hydrogenated amorphous silicon nitride (SiN:H) with 20% H (modelled as Si44N62H26), one NO molecule | rev-vdW-DF2 on r²SCAN+rVV10 geometries (remark: not checked against measurements; the glass is a bond-switching model; the search can miss sites where the gas takes an electron or reacts; for the intact gas, which may also react with the glass; in some cells the gas is partly an ion, which semilocal DFT favours, or the gas reacts beyond the saddle, or some of the gas's spin passes to the glass, or a lower site may be missing) | median diffusion barrier over 5 cells (highest point on the lowest-barrier path through the glass, relative to the lowest-energy site): 1.65 eV
organosilicate glass (SiCOH) with CH3/Si = 2/3 (Si27C18O45H54 model), one NO molecule | PBE0-D3(BJ) on r²SCAN+rVV10 geometries (remark: not checked against measurements; the glass is a bond-switching model; the search can miss sites where the gas takes an electron or reacts; in some cells one of the path's saddles is unconfirmed, so the barrier may be too low, or the top is approximate, as no saddle converged, or what the saddle joins is unconfirmed, or a structure isn't fully relaxed) | median diffusion barrier over 5 cells (highest point on the lowest-barrier path through the glass, relative to the lowest-energy site): 0.35 eV
a-SiCN:H with 21 at.% H (modeled as Si46N32C26H28), one Ne atom, migration bottleneck in a single cell, within a ring of 6 Si, 3 C and 3 N, nearest atom of the unperturbed glass 0.69 Å from the center, Ne–H the shortest contact at 2.15 Å | r²SCAN+rVV10 (remark: not checked against measurements; the glass is a bond-switching model; bonds of the glass change; counted from a lower form of the glass) | percolation barrier for diffusion through the glass, measured from the deepest site: 1.87 eV
amorphous carbon-doped silicon oxide (SiCOH) with a methyl/Si molar ratio of one third (represented by Si30C10O55H30), one CO molecule | r²SCAN+rVV10 (remark: not checked against measurements; the glass is a bond-switching model; in some cells the gas only turns or shifts at the saddle, or the top is approximate, as no saddle converged, or a lower site may be missing, or a lower path may be missing) | median diffusion barrier over 5 cells (highest point on the lowest-barrier path through the glass, relative to the lowest-energy site): 0.66 eV | E_top − E_site for diffusion, ZPE included (highest point of the easiest path through the glass above the lowest-energy site, 5-cell median): 0.68 eV
amorphous Si28B24N54C8H10 cell representing SiBCN with 8 at.% H, one Kr atom | rev-vdW-DF2 on r²SCAN+rVV10 geometries (remark: not checked against measurements; the glass is a bond-switching model; in some cells counted from a lower form of the glass) | median diffusion barrier over 5 cells (highest point on the lowest-barrier path through the glass, relative to the lowest-energy site): 2.55 eV
a-Al2SiO5, one Ar atom | PBE0-D3(BJ) on r²SCAN+rVV10 geometries (remark: not checked against measurements; a learned potential made the glass; in some cells counted from a lower form of the glass) | median diffusion barrier over 5 cells (highest point on the lowest-barrier path through the glass, relative to the lowest-energy site): 3.06 eV
a-AlN, one Ne atom, bottleneck site of one supercell, within a ring formed by 4 Al and 4 N atoms, centred 1.85 Å from the closest atom of the undistorted network, shortest contact Ne···Al = 1.99 Å | r²SCAN+rVV10 (remark: not checked against measurements; a learned potential made the glass; bonds of the glass change; counted from a lower form of the glass) | percolation barrier for diffusion through the glass, measured from the deepest site: 2.78 eV